First-principles data

| formula | symmetry | theory | ΔE relative to R3c [meV/atom] |
|---|---|---|---|
| LiNbO3 | P4/mbm | PBE | 104.9 |